At the r2SCAN level, TaMoAsP (Imm2) shows a volume of 16 Å³ per atom.
At the r²SCANh level, NS2 (P42nm) shows a calculated smallest direct gap of 2.314 eV.